DFT results

## Na7InO4 (space group Cmmm)
MACE-MPA-0 (machine-learned potential) results
cell volume per atom: 18.2 Å^3/atom

## ordered PtSn0.5Si0.5 (space group Pmn21), (001) in-plane biaxial strain of -2%
GGA-PBE results
near-Fermi-level density of states (DOS, window half-width ≈ 0.2 eV): 0.270 states/eV per atom

## Na6CTe (space group P-6m2)
GGA-PBE results
cell volume per atom: 25.9 Å^3/atom

## V2H (space group I41/amd), -1% biaxial strain in the (001) plane
r²SCAN results
near-Fermi-level density of states (DOS, window half-width ≈ 0.4 eV): 0.652 states/eV per atom
average in-plane stress (tensile positive): -3.983 GPa

## Li2IrOsO6 (space group R-3), -2% biaxial strain in the (0001) plane
GGA-PBE results
cell volume per atom: 9.9 Å^3/atom

## Mo2TaN3 (space group P-3m1), at 9 GPa
GGA-PBE results
cell volume per atom: 10.1 Å^3/atom

## IrMn (space group Cmmm)
DFT-LDA results
remark: not the ground state
near-Fermi-level density of states (DOS, window half-width ≈ 0.2 eV): 1.000 states/eV per atom
mean carrier speed at the Fermi energy: 4.444 10⁵ m/s
spin polarization ratio near the Fermi energy: 11.89 %
maximum atom-resolved spin moment: 3.242 μB

## SO2 (space group P43212)
GGA-PBEsol results
polycrystalline shear modulus in the Voigt-Reuss-Hill approximation: 3.39 GPa
E_Hill: 8.12 GPa
C11: 7.88 GPa
C12: 3.61 GPa
C13: 2.09 GPa
C33: 9.17 GPa

## VTa2Ti3N6 (space group Amm2)
DFT-LDA results
remark: doubtful: it includes the strain energy of another functional's geometry
ΔEf: -1.78 eV atom⁻¹

## WMoS2Se2 (space group P-6m2)
r²SCAN results
hole conductivity effective mass (directional harmonic mean): 0.713 m_e

## CuSe (space group P42/mmc)
GGA-PBEsol results
near-Fermi-level density of states (DOS, window half-width ≈ 0.2 eV): 0.340 states/eV per atom
mean carrier speed at the Fermi energy: 7.588 10⁵ m/s
C11: 106.0 GPa
C12: 28.66 GPa
C13: 65.86 GPa
C33: 171.9 GPa

## Al3Ga3As5Sb (space group P3m1), (0001) in-plane biaxial strain of +1%
GFN1-xTB (tight binding) results
energy difference ΔE with respect to the unstrained lattice: 1.711 meV per atom
average in-plane stress (tensile positive): 1.156 GPa

## In2GeSiO7 (space group C2/m), C2/m order with 100% unlike pairs
GGA-PBEsol results
remark: doubtful: it includes the strain energy of another functional's geometry
relative energy E_rel (reference: Cm ordering): 0.489 meV per atom

## MgCuAsBr, two-dimensional crystal
GGA-PBEsol results
mean nearest-neighbor separation: 2.461 Å
vertical height h between the lowest and highest atoms: 4.036 Å
a: 3.861 Å
avg. NN distance at the Mg site (7 neighbors): 2.794 Å

## BiSbSeTe2, two-dimensional crystal, +1.5% in-plane uniaxial strain perpendicular to the shortest lattice vector
PBE0@PBE results
theoretical electronic band gap: 1.61 eV

## Cu2O (space group Pn-3m)
GGA-PBE results
C11: 103.5 GPa
C12: 101.2 GPa
C44: -6.89 GPa
measured: C11 = 121 GPa, C12 = 100.3 GPa (pulse-echo), C44 = 12.1 GPa (pulse-echo)